First-principles data

Mg4RhCu in I422 by AM05 (remark: doubtful: it includes the strain energy of another functional's geometry) -> energy of formation -0.21 eV/atom
CsRbPb2Cl6 in Pmn21 by PBEsol+D3 -> mean electron mass 0.81 m_e